Computed values

Crystal, Space group, Functional, Remark, Result, experimental value
MgNa2S4Si, "Pc, monoclinic", G0W0 with the Bethe-Salpeter equation (from r2SCAN), "estimated for the indirect exciton, with the direct one at 4.94 eV", computed G0W0+BSE optical gap 4.68 eV, -
MgNa2S4Sn, "P2/m, monoclinic", G0W0 with the Wannier-Mott model (from r2SCAN), "estimated for the indirect exciton, with the direct one at 2.30 eV, and with the binding by the Wannier-Mott model", computed G0W0+BSE optical gap 2.14 eV, -
KS5SnTa, "P1, triclinic", G0W0 with the Bethe-Salpeter equation (from r2SCAN), -, computed G0W0+BSE optical gap 2.19 eV; lowest direct exciton energy (G0W0+BSE) 2.22 eV; computed exciton binding energy Eb accounted for in the optical band gap 0.41 eV, -
MgSe4SiTl2, "Cm, monoclinic", G0W0 with the Wannier-Mott model (from r2SCAN), with the binding by the Wannier-Mott model, computed G0W0+BSE optical gap 2.51 eV, -
ordered K0.2Na0.8Cl, "I4/m, tetragonal", G0W0 with the Bethe-Salpeter equation (from r2SCAN), -, computed G0W0+BSE optical gap 7.62 eV; lowest direct exciton energy (G0W0+BSE) 7.62 eV; computed exciton binding energy Eb accounted for in the optical band gap 0.98 eV, -
β-GaLiO2, -, G0W0 with the Bethe-Salpeter equation (from r2SCAN), -, computed G0W0+BSE optical gap 5.70 eV; lowest direct exciton energy (G0W0+BSE) 5.70 eV; computed exciton binding energy Eb accounted for in the optical band gap 0.50 eV, band gap = 5.6 eV (orthorhombic)